Simulation summary

Within r2SCAN+rVV10, Li₂CuI₄ [P-42m, No. 111] is found to have a NN Cu–I separation of 2.60 angstrom and a NN Li–I separation of 2.75 angstrom.
MgV₄O₈ [Cm, No. 8] was studied in r2SCAN+U, where its average Bader volume of Mg equals 5.6 Å³, its average Bader volume of V equals 7.5 Å³ and its average Bader volume of O equals 13.5 Å³.
K₃Y₂ScO₆ [C2/m, No. 12] was studied in r²SCAN, where its effective mass of holes in the a direction equals 1.7 m_e, its mh* (∥ b) equals 1.8 m_e and its hole effective mass mh* normal to the (001) plane equals 7.2 m_e.
Within HSE06, quadruple perovskite BiCu₃Cr₄O₁₂ [Im-3, No. 204] is found to have a computed energy band gap of 1.59 eV.
BaCoNiP2 [I-4m2] was studied in r2SCAN+SOC, where its MAE per unit volume equals 0.11 MJ/m³ and its magnetic anisotropy ΔE equals 0.064 meV per magnetic atom.
Within r²SCAN, Ba2Cu6GaSi [R-3m] is found to have a stiffness coefficient c11 of 118 GPa, a stiffness coefficient c12 of 61.4 GPa, a stiffness coefficient c13 of 44.9 GPa, a stiffness coefficient c33 of 110 GPa, a stiffness coefficient c44 of 22.9 GPa and a stiffness coefficient c14 of -9.9 GPa.
Within r²SCAN, Sr₂RhIrGa₄ [Amm2, No. 38] is found to have a number of electrons in occupied 4d states per Rh atom of 8.5, a centroid of the occupied Rh 4d PDOS (EF = 0) of -2.43 eV, a number of electrons in occupied 5d states per Ir atom of 8.2, a centroid of the occupied Ir 5d PDOS (EF = 0) of -2.61 eV, a number of electrons in occupied 4s states per Ga atom of 1.2 and a centroid of the occupied Ga 4s PDOS (EF = 0) of -6.49 eV.
Hf₆In₂N [P-3m1, No. 164] was studied in r²SCAN, where its stiffness coefficient c11 equals 202 GPa, its stiffness coefficient c12 equals 101 GPa, its stiffness coefficient c13 equals 75.1 GPa, its stiffness coefficient c33 equals 246 GPa, its stiffness coefficient c44 equals 62.0 GPa and its stiffness coefficient c14 equals -12.6 GPa.
Th₅Sn₃ [P6₃/mcm, No. 193] was studied in r²SCAN, where its reflectance at a wavelength of 450 nm equals 54 %, its reflectance at a wavelength of 550 nm equals 57 %, its reflectance at a wavelength of 633 nm equals 57 % and its reflectance at a wavelength of 650 nm equals 58 %.
Ba₈GaN₂ [C2/m, No. 12] was studied in r2SCAN+rVV10, where its formation energy equals -0.36 eV/atom.
Within r2SCAN+rVV10, CaGaNpCl₆ [P-31c, No. 163] is found to have a formation energy of -2.15 eV/atom.
Within r2SCAN+rVV10, SnSiS₃ [P2₁/c, No. 14] is found to have a bulk modulus B of 17.2 GPa.
Nb₂V₃Ir [P6₃/mmc, No. 194] was studied in r²SCAN, where its average volume per atom equals 15.2 Å³ per atom.
NaCu₄(AsO₄)₃ [C2/c, No. 15] was studied in HSE06, where its largest unsigned sphere-projected magnetic moment among copper sites equals 0.78 Bohr magnetons.
Within r²SCAN, MgCo₂Ga₂ [P4/mbm, No. 127] is found to have a number of electrons in occupied 3d states per Co atom of 8.0, a centroid of the occupied Co 3d PDOS (EF = 0) of -2.04 eV, a number of electrons in occupied 4s states per Ga atom of 1.2, a centroid of the occupied Ga 4s PDOS (EF = 0) of -7.29 eV, a number of electrons in occupied 4p states per Ga atom of 2.7 and a centroid of the occupied Ga 4p PDOS (EF = 0) of -3.88 eV.
Within r²SCAN, ZrRhCuGa [F-43m] is found to have a real part ε1 of the complex permittivity for 633 nm light of 6.7 and an imaginary part of the dielectric function at 633 nm of 10.
Mg₂Zn₃Ga [Cm, No. 8] was studied in r²SCAN, where its stiffness coefficient c11 equals 98.4 GPa, its stiffness coefficient c12 equals 37.7 GPa, its stiffness coefficient c13 equals 58.3 GPa, its stiffness coefficient c22 equals 150 GPa, its stiffness coefficient c23 equals 35.7 GPa and its stiffness coefficient c33 equals 97.0 GPa.
Within r²SCAN, CaFe2AsP [I4mm] is found to have a B0 of 61 GPa.
Within r2SCAN+rVV10, Y2InP [R-3m] is found to have an average Bader volume of Y of 16.9 Å³, an average Bader volume of In of 40.4 Å³ and an average Bader volume of P of 29.9 Å³.
La₂O₂(SeO₄) [C2/c, No. 15] was studied in GW (G₀W₀@r2SCAN), where its computed energy band gap equals 5.95 eV.
Within r²SCAN, YNb2N4 [Cmcm] is found to have an average QTAIM charge of Y of 2.03 e, an average QTAIM charge of Nb of 2.32 e and an average QTAIM charge of N of -1.67 e.
Sr₃Al₂O₆ [I4/mmm, No. 139] was studied in r²SCAN, where its Pugh's ratio B/G equals 1.76, its P-wave velocity VP equals 6.97 km s⁻¹, its shear sound velocity equals 3.96 km s⁻¹, its average acoustic velocity equals 4.40 km s⁻¹, its Debye temperature equals 559 K and its κL,min equals 1.5 W/(m K).
LiSrIn [Imma, No. 74] was studied in r²SCAN, where its average volume per atom equals 28.5 Å³ per atom.
Sr2Pb2YCu3O8 [Pmna] was studied in r2SCAN+U, where its total magnetic moment per atom equals 0.00 μB per atom.